Calculated properties

SH on Se's site in free-standing monolayer InSe; r2SCAN+rVV10 (remark: depends on the cell's size; not checked against measurements); formation energy when neutral (from α-S, H2 gas and solid Se) 1.43 eV
W-for-S substitution in a freestanding 2H-phase MoS2 monolayer; HSE06 (remark: not checked against measurements); neutral formation energy E_form (μ_W from bcc W, μ_S from α-S) 6.44 eV
adatom of H on the Se face on free-standing monolayer WSSe (Janus 2H); HSE06 (remark: the same atoms are lower as another defect; not checked against measurements); formation energy for charge state q = 0, with H2 gas as the source 2.06 eV
Br-for-Se substitution in a freestanding 2H-phase WSe2 monolayer; r2SCAN+rVV10 (remark: a lower bound, as the guest's own compounds aren't counted; not checked against measurements); E^f[D^0] at the W-rich limit, with solid Br as the Br reservoir 1.03 eV; E^f[D^0] at the Se-rich limit, with solid Br as the Br reservoir 1.84 eV
S vacancy in free-standing monolayer 2H-WS2 under 4% biaxial tensile strain; HSE06 (remark: not checked against measurements); ΔHf for q = 0 with α-S as the reservoir 3.70 eV; neutral defect formation energy (W-rich) 2.41 eV; neutral defect formation energy (S-rich) 3.70 eV
Zr-for-Mo substitution in a freestanding 2H-phase MoTe2 monolayer; r2SCAN+rVV10 (remark: a lower bound, as the guest's own compounds aren't counted; not checked against measurements); defect formation energy in the neutral charge state, Mo-rich limit, hcp Zr reference -1.09 eV; defect formation energy in the neutral charge state, Te-rich limit, hcp Zr reference -1.75 eV
C on B's site beside a vacancy of N in free-standing monolayer h-BN; r2SCAN+rVV10 (remark: not checked against measurements); formation energy when neutral (from graphite, α-B and N2 gas) 10.39 eV
V replacing Mo in isolated single-layer 2H-MoSe2; r2SCAN+rVV10 (remark: not checked against measurements); charge-neutral formation energy with respect to bcc vanadium and bcc molybdenum 0.16 eV
iridium atom replacing platinum in a free-standing 1T-PtS2 monolayer; r2SCAN+rVV10 (remark: a lower bound, as the guest's own compounds aren't counted; not checked against measurements); neutral defect formation energy (Pt-rich, Ir from fcc Ir) 0.71 eV; neutral defect formation energy (S-rich, Ir from fcc Ir) -0.39 eV
Si replacing one P atom in isolated phosphorene; rev-vdW-DF2 (remark: not checked against measurements); formation energy when neutral (from diamond-structure Si and black P) 0.79 eV; formation energy when neutral (with P from the monolayer itself and the rest from the elements) 0.90 eV
V_Hf defect in a suspended 1T-HfSe2 monolayer; r2SCAN+rVV10 (remark: depends on the cell's size; not checked against measurements); formation enthalpy of the neutral defect relative to hcp Hf 6.68 eV; neutral defect formation energy (Hf-rich) 6.68 eV; neutral defect formation energy (Se-rich) 2.27 eV
phosphorus atom replacing sulfur in a free-standing 1T-HfS2 monolayer; rev-vdW-DF2 (remark: a carrier spreads over the cell; a lower bound, as the guest's own compounds aren't counted; not checked against measurements); E_f (q = 0), Hf-rich, μ_P from black P 0.52 eV; E_f (q = 0), S-rich, μ_P from black P 2.88 eV